DFT results

## B substituting for Si at the Σ5 (210)[001] symmetric tilt grain boundary in diamond-cubic Si, charge -1, one solute atom per 0.99 nm²
HSE results
remark: not checked against measurements; no finite-size charge correction
segregation energy from a substitutional site in bulk Si (negative if bound) (most stable site): -0.17 eV